Computed values

Q: What does r2SCAN give for ordered PbS0.4Se0.2Te0.4 (C2/m)?
A: The hole effective mass mh* harmonically averaged over directions is 0.162 mₑ.

Task: estimate the r2SCAN result for the (100) surface of La2Au2Ga (P4/mbm) (15.7 Å film).
Answer: near-Fermi-level density of states (DOS, window half-width ≈ 0.2 eV) 0.803 states/eV per atom